[transition-state theory on rev-vdW-DF2//r2SCAN+rVV10] W (110), bare, reaction AlMe3 → C3H8Al* + H* (by C-H scission; AlMe3 = trimethylaluminium) at a full inhibitor layer of bis(dimethylamino)dimethylsilane (bound by SiMe2(NMe2)2 → SiC4H12N* + C2H6N*; 1.3 per nm²), 1.48 nm² slab cell, gas phase at 10 Pa (remark: not checked against measurements; a higher saddle may lie on the way; from a constrained structure, not a true saddle; the top may be a constrained point on the way into the layer; with estimated vibrations): log10 of the rate constant of the reaction from the adsorbed state in s⁻¹ (250 °C) = 3.5